DFT results

Crystal, Symmetry, Theory, Net moment [μB per atom]
tetragonal W₄CoSi, "P4/nbm, tetragonal", r²SCAN, 0.00
monoclinic Mg₂NiS₂O₆F₈, "C2/m, monoclinic", r²SCAN+rVV10, 0.00